CH2N on Ru/Si-terminated RuSi(110) (CsCl type) with 14.4 Si/nm² precoverage (supercell area of 0.97 nm²) was studied in rev-vdW-DF2, where its shortest C-Si distance (adsorbate C, surface Si) equals 1.97 Å, its shortest N-Si distance (adsorbate N, surface Si) equals 1.78 Å, its d_C–H of the adsorbed species equals 1.10 Å and its d_C–N of the adsorbed species equals 1.47 Å.
Ru(acac)2(CO)2 adsorbed on Ru(0001) precovered with 12.6 Si per nm² (1.59 nm² cell, acac: acetylacetonate) was studied in rev-vdW-DF2 (remark: the surface itself rearranges; an adsorbed state may be short-lived; the layer has a lower arrangement that the search missed; the search may have missed a lower arrangement of the layer), where its shortest C-Si distance (adsorbate C, surface Si) equals 1.95 Å and its shortest O-Si distance (adsorbate O, surface Si) equals 1.71 Å.